Calculated properties

HSE06 + Boltzmann transport with a constant mean free path run on yttrium aluminum carbide (Y₅Al₃C₄) (P4/mbm, tetragonal), r²SCAN geometry (remark: the same calculation in r2SCAN missed its lab check) finished: initial slope dρ_H/dB of the ordinary Hall resistivity for B ∥ a at 295 K (negative if electron-like) = -4.15 ×10⁻¹⁰ m³/C, ordinary part of the weak-field Hall coefficient at 295 K for H//c (RH < 0 if electron-like) = -14.5 ×10⁻¹⁰ m³/C, direction-averaged ordinary low-field Hall coefficient RH at 295 K (negative for electrons) = -7.61 ×10⁻¹⁰ m³/C
LAK on r2SCAN geometries run on a-Ga₂O₃, Ga atom (bonded to 5 O; 3.79 Å from the defect) at interstitial H (charge -1; as H on metal; nearest metals Ga at 1.5 Å, Ga at 2.9 Å, Ga at 2.9 Å, Ga at 3.0 Å and Ga at 3.3 Å) (remark: such values missed their lab check; a learned potential made the glass; usually not the lowest form at this charge; the sign means little, as η is near 1) finished: ⁷¹Ga quadrupole coupling constant (C_Q) = 6.5 MHz
HSE06 on r2SCAN geometries run on amorphous InGaZnO4 of low density (5.53 g/cm³), Zn atom (bonded to 4 O; 3.32 Å from the defect) at an O vacancy holding one H (charge +1; as H on metal; the missing O was bonded to 1 Ga and 2 Zn; nearest metals Zn at 2.1 Å, Ga at 2.2 Å, Zn at 2.5 Å, Zn at 3.3 Å and Ga at 3.8 Å) (remark: such values missed their lab check; a learned potential made the glass; includes a lasting rearrangement of the glass) finished: electric quadrupole interaction constant C_Q(⁶⁷Zn) = 29.2 MHz
PW6B95-D3(BJ)//ωB97X-D3(BJ) run on the gas-phase reaction HfCp2Cl2 + SiH3OH → Hf(OSiH3)CpCl2 + CpH, second reactant: a molecular model of a lone silanol, in its smallest model; surface modeled: silica (remark: not checked against measurements; part of the path wasn't followed, so the barrier may be higher) finished: H(TS) − H(separated reactants) at 298 K on the singlet (S = 0) surface = 64.5 kJ/mol